O vacancy with added F near the interface of amorphous Al2O3 on β-Ga2O3(-201), 1.1 Å into the β-Ga2O3 from interface 1
functional: r2SCAN meta-GGA
remark: one site in one model; not checked against measurements
binding energy (positive if bound) relative to interstitial F 4.5 Å into the β-Ga2O3 (Fermi level at the VBM of β-Ga2O3): 3.26 eV
binding energy (positive if bound) relative to interstitial F 4.5 Å into the β-Ga2O3 (Fermi level at mid-gap of β-Ga2O3): 4.90 eV
binding energy (positive if bound) relative to interstitial F 4.5 Å into the β-Ga2O3 (Fermi level at the CBM of β-Ga2O3): 1.88 eV